At the PET-OMat-S (machine-learned potential) level, rock-salt AgCl in Fm-3m (+2% biaxial strain parallel to (001)) shows an energy difference ΔE with respect to the unstrained lattice of 1.647 meV atom⁻¹ and an average in-plane normal stress (+ tensile, − compressive) of 0.564 GPa. At the CHGNet 0.3.0 (machine-learned potential) level, zinc-blende ZnS in F-43m (+1% biaxial strain in the (111) plane) shows an energy difference ΔE with respect to the unstrained lattice of 1.228 meV atom⁻¹ and an average in-plane normal stress (+ tensile, − compressive) of 1.193 GPa. According to PET-OMAD-S (machine-learned potential), Ag$_{5}$CuSn$_{2}$ in Pmm2 (-3% biaxial (100) strain at constant perpendicular cell length) has an energy difference ΔE with respect to the unstrained lattice of 23.17 meV atom⁻¹ and an average in-plane normal stress (+ tensile, − compressive) of -7.703 GPa. According to DFT (PBEsol), Cd4SSeTe2 in Pm (+2.4% biaxial strain in the (001) plane) has an energy difference ΔE with respect to the unstrained lattice of 6.502 meV atom⁻¹ and an average in-plane normal stress (+ tensile, − compressive) of 1.546 GPa. At the rev-vdW-DF2 level, TiMo3S4Se4 in Pmm2 (+1% biaxial strain in the (010) plane) shows an energy difference ΔE with respect to the unstrained lattice of 2.401 meV atom⁻¹ and an average in-plane normal stress (+ tensile, − compressive) of 2.121 GPa. At the DFT (PBEsol) level, ordered Ga$_{0.5}$Al$_{0.5}$N in P3m1 (+1.6% biaxial strain parallel to (0001)) shows an energy difference ΔE with respect to the unstrained lattice of 7.292 meV atom⁻¹ and an average in-plane normal stress (+ tensile, − compressive) of 6.663 GPa. According to SevenNet-0 (machine-learned potential), AuGaAl in F-43m (+1.5% biaxial strain parallel to (001)) has an energy difference ΔE with respect to the unstrained lattice of 0.810 meV atom⁻¹ and an average in-plane normal stress (+ tensile, − compressive) of 0.509 GPa. According to DFT (r2SCAN), CuBiOTe in P4/nmm (+2% biaxial (100) strain at constant perpendicular cell length) has an energy difference ΔE with respect to the unstrained lattice of 7.217 meV atom⁻¹ and an average in-plane normal stress (+ tensile, − compressive) of 3.006 GPa. At the DFT (PBE) level, ordered In$_{0.5}$Ga$_{0.5}$As$_{0.5}$Sb$_{0.5}$ in Pmm2 (-2.4% biaxial strain parallel to (001)) shows an energy difference ΔE with respect to the unstrained lattice of 8.324 meV atom⁻¹ and an average in-plane normal stress (+ tensile, − compressive) of -1.877 GPa. At the DFT (r2SCAN) level, a 2D form of PtSe$_{2}$ (+1% in-plane uniaxial strain perpendicular to the shortest lattice vector) shows an energy difference ΔE with respect to the unstrained lattice of 0.905 meV atom⁻¹, a σ$_{2D}$ (uniaxial, tensile positive) of 0.754 N/m and an orientationally averaged effective hole mass (harmonic average) of 2.613 m_0. At the MACE-MPA-0 (machine-learned potential) level, Ba$_{2}$SrZr$_{2}$SnO$_{9}$ in P3m1 (-2% biaxial strain parallel to (0001)) shows an energy difference ΔE with respect to the unstrained lattice of 10.40 meV atom⁻¹ and an average in-plane normal stress (+ tensile, − compressive) of -5.697 GPa. According to PET-OMAD-S (machine-learned potential), ordered Hf$_{0.25}$Ti$_{0.75}$Si$_{0.5}$Ge$_{0.5}$ in Pm (ε_[100] = -2%, uniaxial) has an energy difference ΔE with respect to the unstrained lattice of 4.811 meV atom⁻¹ and a stress along the uniaxial loading direction (positive for tension) of -5.011 GPa. According to DFT (PBEsol), a 2D form of ZrPtS$_{4}$ (+2% in-plane uniaxial strain perpendicular to the shortest lattice vector) has an energy difference ΔE with respect to the unstrained lattice of 2.005 meV atom⁻¹ and a σ$_{2D}$ (uniaxial, tensile positive) of 0.965 N/m. According to DFT (PBE), ScNb$_{3}$ in P2/m (-3% [100] uniaxial strain, lateral dimensions fixed) (remark: doubtful) has an energy difference ΔE with respect to the unstrained lattice of 8.282 meV atom⁻¹. According to DFT (PBE), ordered Mg$_{0.75}$Zn$_{0.25}$O in Cmmm (ε_[010] = -0.8%, uniaxial) has an energy difference ΔE with respect to the unstrained lattice of 0.402 meV atom⁻¹ and a stress along the uniaxial loading direction (positive for tension) of -1.527 GPa. At the PET-OMAD-S+D3(BJ) (machine-learned potential) level, cubic CsCdCl3 in Pm-3m (+2% biaxial strain in the (001) plane) shows an energy difference ΔE with respect to the unstrained lattice of 5.264 meV atom⁻¹ and an average in-plane normal stress (+ tensile, − compressive) of 1.458 GPa.